DFT results

The (1 0 0) facet of tetragonal Rb2PdH4 in P42/mnm (5.8 Å film) was studied in BEEF-vdW, where its VBM depth below vacuum equals 4.53 eV.
The (100) surface of CaSn2Te3 in Immm (11.2 Å film) was studied in HSE03, where its calculated E_gap equals 0.53 eV.
Within HSEsol, the (10-10) facet of hexagonal LuRe2 in P63/mmc (13.8 Å film) is found to have a calculated E_gap of 0.00 eV.
A hafnium atom occupying a tantalum lattice site (Hf_Ta) (site 2 of 4) in monoclinic ordered Ta0.5Nb0.5As0.125P0.875 in Cm (1 in 8) was studied in HISS, where its average DOS within approximately ±0.4 eV of the Fermi level equals 0.160 states/eV per atom.
Within TASK, the (1 0 1) facet of tetragonal Nb2Si in I4/mcm (3.9 Å film) is found to have an average DOS within approximately ±0.2 eV of the Fermi level of 0.735 states/eV per atom.
Neutral sulfur on the selenium site (S_Se) in monoclinic ordered PbS0.5Se0.25Te0.25 in C2 (32-atom cell) was studied in r²SCAN, where its average outward displacement of the defect's nearest neighbors equals -0.055 Å and its maximum host-atom displacement Δr_max equals 0.097 Å.
The (1 0 0) facet of tetragonal Sr4Sb2O in I4mm (4.9 Å film) was studied in HSE, where its calculated Eg (direct) equals 1.183 eV.
Bi substituting for Si in Al2SiO5 in Pnnm (1 in 4) was studied in r²SCAN, where its cell spin magnetic moment equals 1 μ_B and its maximum spin magnetic moment on a single atom equals 0.215 μ_B.
The (110) surface of MgZrZn2 in Fm-3m (11.5 Å film) was studied in r²SCAN, where its E_surf equals 1.29 J/m^2.
Within MACE-MPA-0 (machine-learned potential), orthorhombic W2Ru2CuNi3 in Fmmm is found to have a VRH shear modulus G of 107.0 GPa, a Hill Young's modulus EH of 281.9 GPa, a highest Γ-point phonon frequency of the simulation cell of 253.7 cm⁻¹, a mixing energy relative to WRuNi2 and WRuCu2 in the P4/mmm structure of 9.432 meV atom⁻¹, a ν (Hill average) of 0.317 and a longitudinal acoustic velocity (polycrystalline average) of 5.539 km s⁻¹.
The (0 1 0) facet of monoclinic Ti5CrN6 in C2/m (13.3 Å film) was studied in BLYP (remark: not the ground state; doubtful: it includes the strain energy of another functional's geometry), where its E_surf equals 2.20 J/m^2.
A neutral copper interstitial (Cu_i) in monoclinic Cs2CaCd2S4 in C2/m (36-atom cell, from the pure elements) was studied in GGA-PBEsol (remark: doubtful: it relaxed to a cell whose proportions differ from the given one's by over 8%), where its defect formation enthalpy ΔHf equals 1.94 eV.